Simulation summary

Compound, Space group, Case, Method, Remark, Result
CdBaSbF, "P4/nmm, tetragonal", conduction-band electrons, r2SCAN with spin–orbit coupling, "The undoped crystal's own electrons and holes change the coefficient by 10 μV/K or more up to 10¹⁸ per cm³ at 600 K and up to 10¹⁹ at 900 K, and the second set's often at heavier doping and lower temperature too. Those values hang on the gap, and on giving electrons and holes the same relaxation time. r2SCAN usually makes a gap too narrow. HSE06 gives these bands a gap of 0.65 eV", Seebeck coefficient at 300 K (doping 1e+18 per cm³) -367 μV/K; Seebeck coefficient at 300 K (doping 1e+19 per cm³) -182 μV/K; Seebeck coefficient at 300 K (doping 1e+20 per cm³) -44 μV/K
Pd3P2Se6S2, P-3m1, electrons, r2SCAN with spin–orbit coupling, -, Seebeck coefficient at 300 K (doping 1e+18 per cm³) -476 μV/K; Seebeck coefficient at 300 K (doping 1e+19 per cm³) -282 μV/K; Seebeck coefficient at 300 K (doping 1e+20 per cm³) -120 μV/K; Seebeck coefficient at 300 K (doping 1e+21 per cm³) -59 μV/K
ZnBi₂O₄, "C2/m, monoclinic", conduction-band electrons, r2SCAN with spin–orbit coupling, -, Seebeck coefficient at 300 K (doping 1e+18 per cm³) -493 μV/K; Seebeck coefficient at 300 K (doping 1e+19 per cm³) -298 μV/K; Seebeck coefficient at 300 K (doping 1e+20 per cm³) -125 μV/K; Seebeck coefficient at 300 K (doping 1e+21 per cm³) -29 μV/K
monticellite (CaMgSiO4), Pnma, electrons, r2SCAN with spin–orbit coupling, -, Seebeck coefficient at 300 K (doping 1e+18 per cm³) -396 μV/K; Seebeck coefficient at 300 K (doping 1e+19 per cm³) -206 μV/K; Seebeck coefficient at 300 K (doping 1e+20 per cm³) -65 μV/K
GeF₃, "Fm3̄m, cubic", conduction-band electrons, r2SCAN with spin–orbit coupling, -, Seebeck coefficient at 300 K (doping 1e+18 per cm³) -530 μV/K; Seebeck coefficient at 300 K (doping 1e+19 per cm³) -334 μV/K; Seebeck coefficient at 300 K (doping 1e+20 per cm³) -152 μV/K; Seebeck coefficient at 300 K (doping 1e+21 per cm³) -41 μV/K
LuAl3C3, P63/mmc, electrons, r2SCAN with spin–orbit coupling, "The undoped crystal's own electrons and holes change the coefficient by 10 μV/K or more up to 10¹⁹ per cm³ at 600 K and up to 10¹⁹ at 900 K, and the second set's often at heavier doping and lower temperature too. Those values hang on the gap, and on giving electrons and holes the same relaxation time. r2SCAN usually makes a gap too narrow. HSE06 gives these bands a gap of 0.70 eV", Seebeck coefficient at 300 K (doping 1e+18 per cm³) -467 μV/K; Seebeck coefficient at 300 K (doping 1e+19 per cm³) -277 μV/K; Seebeck coefficient at 300 K (doping 1e+20 per cm³) -109 μV/K; Seebeck coefficient at 300 K (doping 1e+21 per cm³) -32 μV/K
BeAs2, P21/c, holes, r2SCAN with spin–orbit coupling, "The undoped crystal's own electrons and holes change the coefficient by 10 μV/K or more up to 10¹⁸ per cm³ at 900 K, and the second set's often at heavier doping and lower temperature too. Those values hang on the gap, and on giving electrons and holes the same relaxation time. r2SCAN usually makes a gap too narrow. HSE06 gives these bands a gap of 1.40 eV", Seebeck coefficient at 300 K (doping 1e+18 per cm³) 487 μV/K; Seebeck coefficient at 300 K (doping 1e+19 per cm³) 292 μV/K; Seebeck coefficient at 300 K (doping 1e+20 per cm³) 114 μV/K; Seebeck coefficient at 300 K (doping 1e+21 per cm³) 27 μV/K
Al₄Y₄O₁₁, "Pm, monoclinic", hole carriers, r2SCAN with spin–orbit coupling, -, Seebeck coefficient at 300 K (doping 1e+18 per cm³) 521 μV/K; Seebeck coefficient at 300 K (doping 1e+19 per cm³) 326 μV/K; Seebeck coefficient at 300 K (doping 1e+20 per cm³) 150 μV/K; Seebeck coefficient at 300 K (doping 1e+21 per cm³) 36 μV/K
HfMgLa₂O₆, "P2₁/c, monoclinic", conduction-band electrons, r2SCAN with spin–orbit coupling, -, Seebeck coefficient at 300 K (doping 1e+18 per cm³) -721 μV/K; Seebeck coefficient at 300 K (doping 1e+19 per cm³) -522 μV/K; Seebeck coefficient at 300 K (doping 1e+20 per cm³) -325 μV/K; Seebeck coefficient at 300 K (doping 1e+21 per cm³) -132 μV/K
Al₃Ru₄B₂, "P4/mmm, tetragonal", hole carriers, HSE06 with spin–orbit coupling, -, Seebeck coefficient at 300 K (doping 1e+18 per cm³) -1 μV/K; Seebeck coefficient at 300 K (doping 1e+19 per cm³) -1 μV/K; Seebeck coefficient at 300 K (doping 1e+20 per cm³) -1 μV/K; Seebeck coefficient at 300 K (doping 1e+21 per cm³) 0 μV/K
Cs₂CdFeC₆N₆, "Fm3̄m, cubic", hole carriers, r2SCAN with spin–orbit coupling, "The holes are so heavy that they may hop rather than move in bands, which the calculation assumes", Seebeck coefficient at 300 K (doping 1e+18 per cm³) 752 μV/K; Seebeck coefficient at 300 K (doping 1e+19 per cm³) 554 μV/K; Seebeck coefficient at 300 K (doping 1e+20 per cm³) 355 μV/K; Seebeck coefficient at 300 K (doping 1e+21 per cm³) 159 μV/K
Li₂CsCl₃, "Pbcn, orthorhombic", conduction-band electrons, HSE06 with spin–orbit coupling, -, Seebeck coefficient at 300 K (doping 1e+18 per cm³) -380 μV/K; Seebeck coefficient at 300 K (doping 1e+19 per cm³) -192 μV/K; Seebeck coefficient at 300 K (doping 1e+20 per cm³) -57 μV/K